Calculated properties

Compound	Case	Method	Remark	Standard Gibbs energy change at 25 °C [kJ/mol]
the aqueous conversion of [Sc(C2H7O7P2)(H2O)6]²⁺ (square antiprismatic, singlet, ligand bound by 2 phosphoryl O, protonated at alcohol O and phosphoryl O ×3) to [Sc(C2H7O7P2)(H2O)5]²⁺ (capped trigonal prismatic, singlet, ligand bound by 2 phosphoryl O, protonated at alcohol O and phosphoryl O ×3)	balanced by liquid water; ligand, in any protonation state: 1-hydroxyethane-1,1-diphosphonate	PBE0-D3(BJ)/SMD//B3LYP-D4 with no outer waters	not checked against measurements	-10.8
aqueous conversion of [Fe(C2O4)2(H2O)2]²⁻ (octahedral, quintet, ligand bound by 4 carboxyl O) to [Fe(C2O4)2(H2O)]²⁻ (trigonal bipyramidal, quintet, ligand bound by 4 carboxyl O)	balanced by liquid water; ligand, in any protonation state: oxalate	PBE0-D3(BJ)/SMD//B3LYP-D4 with no outer waters	not checked against measurements	2.1
aqueous conversion of [Co(C6H18N4)(H2O)2]²⁺ (octahedral, quartet, ligand bound by 4 amine N) to [Co(C6H18N4)(H2O)]²⁺ (trigonal bipyramidal, quartet, ligand bound by 4 amine N)	balanced by liquid water; ligand, in any protonation state: triethylenetetramine	r2SCAN-D4/SMD//B3LYP-D4 with no outer waters	not checked against measurements	-0.4
aqueous conversion of [Co(C2H5O7P2)(H2O)3] (octahedral, quintet, ligand bound by 1 alcohol O and 2 phosphoryl O, protonated at phosphoryl O ×2) to [Co(C2H5O7P2)(H2O)4] (octahedral, quintet, ligand bound by 2 phosphoryl O, protonated at phosphoryl O ×2)	balanced by liquid water; ligand, in any protonation state: 1-hydroxyethane-1,1-diphosphonate	LC-ωPBE-D3(BJ)/SMD//B3LYP-D4 with no outer waters	not checked against measurements; a ligand is largely a radical, so the oxidation state is only formal	9.9
the aqueous conversion of [WO3(C2H4O2)(H2O)]²⁻ (distorted octahedral, singlet, ligand bound by 2 alcohol O) to [WO3(C2H4O2)]²⁻ (trigonal bipyramidal, singlet, ligand bound by 2 alcohol O)	balanced by liquid water; ligand, in any protonation state: ethylene glycol	PBE0-D3(BJ)/SMD//B3LYP-D4 with no outer waters	not checked against measurements	-17.8
aqueous conversion of [Zn(C3H4N2)2(OH)(H2O)2]⁺ (trigonal bipyramidal, singlet, ligand bound by 2 ring N, protonated at ring N ×2) to [Zn(C3H3N2)(C3H4N2)(H2O)3]⁺ (trigonal bipyramidal, singlet, ligand bound by 2 ring N, protonated at ring N)	balanced by liquid water; ligand, in any protonation state: pyrazole	ωB97M-V/SMD//B3LYP-D4 with 12 explicit outer waters and a learned potential's vibrations	not checked against measurements; unsure by about 10 kJ/mol	16.0
aqueous conversion of [Hg(CH2N5)(OH)(H2O)2] (seesaw, singlet, ligand bound by 1 ring N) to [Hg(CH2N5)(OH)(H2O)] (T-shaped, singlet, ligand bound by 1 ring N)	balanced by liquid water; ligand, in any protonation state: 5-aminotetrazolate	ωB97M-V/SMD//B3LYP-D4 with 12 explicit outer waters and a learned potential's vibrations	not checked against measurements; unsure by about 10 kJ/mol	0.0
the aqueous conversion of [Cd(C6H4O2)(OH)(H2O)]⁻ (roughly tetrahedral, singlet, ligand bound by 2 phenolic O) to [Cd(C6H4O2)(OH)]⁻ (trigonal planar, singlet, ligand bound by 2 phenolic O)	balanced by liquid water; ligand, in any protonation state: catecholate	r2SCAN-D4/SMD//B3LYP-D4 with no outer waters	not checked against measurements	1.8
aqueous conversion of [Zr(C7H5O2)(OH)3(H2O)2] (distorted octahedral, singlet, ligand bound by 1 carboxyl O) to [Zr(C7H5O2)(OH)3(H2O)3] (capped octahedral, singlet, ligand bound by 1 carboxyl O)	balanced by liquid water; ligand, in any protonation state: benzoate	r2SCAN-D4/SMD//B3LYP-D4 with no outer waters	not checked against measurements	28.4
the aqueous conversion of [In(CH2N5)2(OH)(H2O)3] (distorted octahedral, singlet, ligand bound by 2 ring N) to [In(CH2N5)(CH3N5)(OH)2(H2O)2] (octahedral, singlet, ligand bound by 2 ring N, protonated at ring N)	balanced by liquid water; ligand, in any protonation state: 5-aminotetrazolate	PBE0-D3(BJ)/SMD//B3LYP-D4 with no outer waters	not checked against measurements	-3.6
the aqueous conversion of [GeF2(H2O)] (trigonal pyramidal, singlet) to [GeF2(H2O)2] (seesaw, singlet)	balanced by liquid water	ωB97M-V/SMD//B3LYP-D4 with no outer waters	not checked against measurements	14.3
aqueous conversion of [Sn(C2H3N3)2(H2O)3]²⁺ (roughly square pyramidal, singlet, ligand bound by 2 ring N, protonated at ring N ×2) to [Sn(C2H3N3)2(H2O)2]²⁺ (seesaw, singlet, ligand bound by 2 ring N, protonated at ring N ×2)	balanced by liquid water; ligand, in any protonation state: 1,2,4-triazole	PBE0-D3(BJ)/SMD//B3LYP-D4 with no outer waters	not checked against measurements	-8.2
aqueous conversion of [Bi(CH3N5)(OH)2(H2O)3]⁺ (distorted octahedral, singlet, ligand bound by 1 ring N, protonated at ring N) to [Bi(CH3N5)(OH)2(H2O)]⁺ (seesaw, singlet, ligand bound by 1 ring N, protonated at ring N)	balanced by liquid water; ligand, in any protonation state: 5-aminotetrazolate	PBE0-D3(BJ)/SMD//B3LYP-D4 with no outer waters	not checked against measurements	-17.0
aqueous conversion of [Te(H3SiO4)(OH)3] (seesaw, singlet, ligand bound by 1 O, protonated at O ×3) to [TeO(H3SiO4)(OH)] (trigonal pyramidal, singlet, ligand bound by 1 O, protonated at O ×3)	balanced by liquid water; ligand, in any protonation state: silicate	LC-ωPBE-D3(BJ)/SMD//B3LYP-D4 with no outer waters	not checked against measurements	3.4
the aqueous conversion of [Fe(NH2OH)2(H2O)4]²⁺ (octahedral, quintet, ligand bound by 1 O on N and 1 amine N, protonated at O on N and amine N) to [Fe(NH2OH)2(H2O)3]²⁺ (trigonal bipyramidal, quintet, ligand bound by 2 O on N, protonated at amine N ×2)	balanced by liquid water; ligand, in any protonation state: hydroxylamine	PBE0-D3(BJ)/SMD//B3LYP-D4 with no outer waters	not checked against measurements	17.8
aqueous conversion of [Fe(C3H4N2)2(OH)(H2O)3]²⁺ (octahedral, sextet, ligand bound by 2 ring N, protonated at ring N ×2) to [Fe(C3H4N2)2(OH)(H2O)2]²⁺ (trigonal bipyramidal, sextet, ligand bound by 2 ring N, protonated at ring N ×2)	balanced by liquid water; ligand, in any protonation state: pyrazole	PBE0-D3(BJ)/SMD//B3LYP-D4 with no outer waters	not checked against measurements	19.6
aqueous conversion of [Ca(C6H4O2)(OH)(H2O)5]⁻ (distorted dodecahedral, singlet, ligand bound by 2 phenolic O) to [Ca(C6H4O2)(OH)(H2O)5]⁻ (pentagonal bipyramidal, singlet, ligand bound by 1 phenolic O)	ligand, in any protonation state: catecholate	LC-ωPBE-D3(BJ)/SMD//B3LYP-D4 with no outer waters	not checked against measurements	-2.4
the aqueous conversion of [Co(C3H4N2)2(OH)(H2O)3]⁺ (octahedral, quartet, ligand bound by 2 ring N, protonated at ring N ×2) to [Co(C3H3N2)(C3H4N2)(H2O)4]⁺ (octahedral, quartet, ligand bound by 2 ring N, protonated at ring N)	balanced by liquid water; ligand, in any protonation state: pyrazole	ωB97M-V/SMD//B3LYP-D4 with 12 explicit outer waters and a learned potential's vibrations	not checked against measurements; unsure by about 10 kJ/mol	4.0
the aqueous conversion of [Cu(H2PO2)(H2O)2] (distorted T-shaped, singlet, ligand bound by 1 O) to [Cu(H2PO2)(H2O)] (linear, singlet, ligand bound by 1 O)	balanced by liquid water; ligand, in any protonation state: hypophosphite	PBE0-D3(BJ)/SMD//B3LYP-D4 with no outer waters	not checked against measurements	-1.1
aqueous conversion of [AsO(C2H3O2)2(OH)2]⁻ (trigonal bipyramidal, singlet, ligand bound by 2 carboxyl O) to [As(C2H3O2)2(OH)4]⁻ (octahedral, singlet, ligand bound by 2 carboxyl O)	balanced by liquid water; ligand, in any protonation state: acetate	ωB97M-V/SMD//B3LYP-D4 with 12 explicit outer waters and a learned potential's vibrations	not checked against measurements; unsure by about 10 kJ/mol	5.0
aqueous conversion of [Ti(C6H5O3)(OH)(H2O)3]²⁺ (octahedral, singlet, ligand bound by 1 carbonyl O and 1 phenolic O) to [TiO(C6H6O3)(H2O)4]²⁺ (octahedral, singlet, ligand bound by 1 phenolic O, protonated at carbonyl O)	balanced by liquid water; ligand, in any protonation state: maltolate	ωB97M-V/SMD//B3LYP-D4 with 12 explicit outer waters and a learned potential's vibrations	not checked against measurements; unsure by about 10 kJ/mol	10.0
aqueous conversion of [Ag(C3H3O4)(H2O)2] (distorted T-shaped, singlet, ligand bound by 1 carboxyl O, protonated at carboxyl O) to [Ag(C3H3O4)(H2O)] (linear, singlet, ligand bound by 1 carboxyl O, protonated at carboxyl O)	balanced by liquid water; ligand, in any protonation state: malonate	PBE0-D3(BJ)/SMD//B3LYP-D4 with no outer waters	not checked against measurements	-4.1
the aqueous conversion of [Bi(C4H3O6)(H2O)3] (octahedral, singlet, ligand bound by 1 alcohol O and 2 carboxyl O, protonated at alcohol O) to [Bi(C4H3O6)(H2O)4] (capped octahedral, singlet, ligand bound by 1 alcohol O and 2 carboxyl O, protonated at alcohol O)	balanced by liquid water; ligand, in any protonation state: L-tartrate	ωB97M-V/SMD//B3LYP-D4 with 12 explicit outer waters and a learned potential's vibrations	not checked against measurements; unsure by about 10 kJ/mol	1.0
aqueous conversion of [Co(C2HO4)(H2O)5]²⁺ (octahedral, singlet, ligand bound by 1 carboxyl O, protonated at carboxyl O) to [Co(C2H2O4)(OH)(H2O)3]²⁺ (octahedral, quintet, ligand bound by 2 carboxyl O, protonated at carboxyl O ×2)	balanced by liquid water; ligand, in any protonation state: oxalate	r2SCAN-D4/SMD//B3LYP-D4 with no outer waters	not checked against measurements	50.9
aqueous conversion of [Fe(C6H6O7)(H2O)3] (octahedral, quintet, ligand bound by 1 alcohol OH and 2 carboxyl O, protonated at carboxyl O and coordinated alcohol O) to [Fe(C6H6O7)(H2O)4] (octahedral, quintet, ligand bound by 1 alcohol OH and 1 carboxyl O, protonated at carboxyl O and coordinated alcohol O)	balanced by liquid water; ligand, in any protonation state: citrate	LC-ωPBE-D3(BJ)/SMD//B3LYP-D4 with no outer waters	not checked against measurements	18.8
aqueous conversion of [Cr(C2H8N2)2(H2O)2]³⁺ (octahedral, quartet, ligand bound by 4 amine N) to [Cr(C2H9N2)2(OH)2(H2O)2]³⁺ (octahedral, quartet, ligand bound by 2 amine N, protonated at amine N ×2)	balanced by liquid water; ligand, in any protonation state: ethylenediamine	r2SCAN-D4/SMD//B3LYP-D4 with no outer waters	not checked against measurements	12.9
the aqueous conversion of [Bi(C2H4NO2)(OH)(H2O)4]⁺ (capped trigonal prismatic, singlet, ligand bound by 1 amine N and 1 carboxyl O) to [Bi(C2H4NO2)(OH)(H2O)3]⁺ (pentagonal pyramidal, singlet, ligand bound by 1 amine N and 1 carboxyl O)	balanced by liquid water; ligand, in any protonation state: glycinate	ωB97M-V/SMD//B3LYP-D4 with 12 explicit outer waters and a learned potential's vibrations	not checked against measurements; unsure by about 10 kJ/mol	6.0
aqueous conversion of [Hg(C2O4)2(H2O)2]²⁻ (distorted square pyramidal, singlet, ligand bound by 3 carboxyl O) to [Hg(C2O4)2]²⁻ (tetrahedral, singlet, ligand bound by 4 carboxyl O)	balanced by liquid water; ligand, in any protonation state: oxalate	LC-ωPBE-D3(BJ)/SMD//B3LYP-D4 with no outer waters	not checked against measurements	-25.5
the aqueous conversion of [Rh(C2H7NO)(H2O)4]³⁺ (octahedral, singlet, ligand bound by 1 alcohol OH and 1 amine N, protonated at coordinated alcohol O) to [Rh(C2H7NO)(H2O)5]³⁺ (octahedral, singlet, ligand bound by 1 amine N, protonated at alcohol O)	balanced by liquid water; ligand, in any protonation state: ethanolamine	ωB97M-V/SMD//B3LYP-D4 with no outer waters	not checked against measurements; a structure keeps a stray imaginary mode	15.3
the aqueous conversion of [ScF3(OH)(H2O)2]⁻ (distorted octahedral, singlet) to [ScF3(OH)]⁻ (tetrahedral, singlet)	balanced by liquid water	LC-ωPBE-D3(BJ)/SMD//B3LYP-D4 with no outer waters	not checked against measurements	-0.9
aqueous conversion of [Fe(C6H5O2)(H2O)4]⁺ (octahedral, quintet, ligand bound by 1 phenolic O and 1 phenolic OH, protonated at coordinated phenolic O) to [Fe(C6H5O2)(H2O)5]⁺ (octahedral, quintet, ligand bound by 1 phenolic O, protonated at phenolic O)	balanced by liquid water; ligand, in any protonation state: catecholate	LC-ωPBE-D3(BJ)/SMD//B3LYP-D4 with no outer waters	not checked against measurements	11.0
the aqueous conversion of [Ca(C6H5O2)(H2O)5]⁺ (capped trigonal prismatic, singlet, ligand bound by 1 phenolic O and 1 phenolic OH, protonated at coordinated phenolic O) to [Ca(C6H5O2)(H2O)6]⁺ (dodecahedral, singlet, ligand bound by 1 phenolic O and 1 phenolic OH, protonated at coordinated phenolic O)	balanced by liquid water; ligand, in any protonation state: catecholate	ωB97M-V/SMD//B3LYP-D4 with 12 explicit outer waters and a learned potential's vibrations	not checked against measurements; unsure by about 10 kJ/mol	6.0